Q: What does r²SCAN+rVV10 on rescaled r²SCAN geometries give for C bound to a monovacancy in tungsten (Pm-3n, no. 223) (the lowest of the inequivalent W sites) (remark: not checked against measurements)?
A: The log₁₀ cv for 50% C trapping at 100 °C (cv in vacancies per host atom) is -25.9, the log₁₀ cv for 50% C trapping at 400 °C (cv in vacancies per host atom) is -14.3 and the log₁₀ cv for 50% C trapping at 800 °C (cv in vacancies per host atom) is -8.9.